Computed values

crystal & space group & method & enthalpy of mixing ΔH_mix from the Imm2 end members InGaAlSb3 and InGaAlAs3 [meV atom⁻¹] \\
\hline
monoclinic Al2As5Ga2In2Sb & C2 & DFT-PBEsol & 14.08 \\